DFT results

formula, symmetry, case, method, "ionization energy of the deepest defect level, measured from the nearer band edge [eV]", depth of the donor charge transition level from the CBM [eV], acceptor ionisation energy (E_A − E_V) [eV], "ΔE_form(H_i, q = +1) at the VBM [eV]"
ordered Mg0.2Cd0.8Se, "I-4, no. 82", hydrogen interstitial, "r2SCAN+rVV10, against HSE06's band edges", 0.30, 0.30, 1.64, 0.51